First-principles data

We ran r2SCAN on hexagonal RaLiF$_{3}$ (P6$_{3}$/mmc) (remark: without LO-TO splitting) and found that its top optical phonon is 492 cm-1. When monoclinic MoTi$_{3}$Y$_{2}$O$_{12}$ (P2$_{1}$/c) is calculated with r2SCAN (remark: without LO-TO splitting), the top optical phonon is 887 cm-1. We ran r2SCAN+rVV10 on rhombohedral Pt$_{2}$KSe$_{3}$ (R$\bar{3}$m) (remark: without LO-TO splitting) and found that its top optical phonon is 228 cm-1. When ZnSb2O3Cl2 (Pnma) is calculated with r2SCAN+D4 (remark: without LO-TO splitting), the top optical phonon is 802 cm-1. We ran HSE06 on trigonal calcium metatantalate (CaTa$_{2}$O$_{6}$) (P$\bar{3}$1m) (remark: without LO-TO splitting) and found that its top optical phonon is 777 cm-1. When rhombohedral potassium metathioborate (KBS$_{2}$) (R$\bar{3}$c) is calculated with r2SCAN+rVV10 (remark: without LO-TO splitting), the top optical phonon is 954 cm-1. When tetragonal Lu$_{2}$CaBaF$_{10}$ (I4/mmm) is calculated with r2SCAN (remark: without LO-TO splitting), the top optical phonon is 502 cm-1. When NaLiZnCl4 (Pna21) is calculated with r2SCAN+rVV10 (remark: without LO-TO splitting), the top optical phonon is 396 cm-1. We ran r2SCAN+rVV10 on trigonal La$_{2}$GeI$_{2}$ (P$\bar{3}$m1) (remark: without LO-TO splitting) and found that its top optical phonon is 181 cm-1. When Bi2InS4I (C2/m) is calculated with r2SCAN+rVV10 (remark: without LO-TO splitting), the top optical phonon is 287 cm-1. When hexagonal Ba$_{3}$Te$_{2}$O$_{9}$ (P6$_{3}$/mmc) is calculated with r2SCAN (remark: without LO-TO splitting), the top optical phonon is 765 cm-1. We ran r2SCAN+rVV10 on trigonal Pb$_{3}$I$_{2}$Cl$_{4}$ (P$\bar{3}$m1) (remark: without LO-TO splitting) and found that its top optical phonon is 183 cm-1. We ran r2SCAN on orthorhombic NaRbSiO$_{3}$ (Aea2) (remark: without LO-TO splitting) and found that its top optical phonon is 1048 cm-1. When cubic AlAg$_{2}$LiF$_{6}$ (Fm$\bar{3}$m) is calculated with r2SCAN (remark: without LO-TO splitting), the top optical phonon is 588 cm-1. When orthorhombic CdBiO$_{2}$Br (Cmcm) is calculated with HSE06 (remark: without LO-TO splitting), the top optical phonon is 576 cm-1. We ran r2SCAN on triclinic RhCo$_{3}$P$_{8}$ (P1) (remark: without LO-TO splitting) and found that its top optical phonon is 491 cm-1.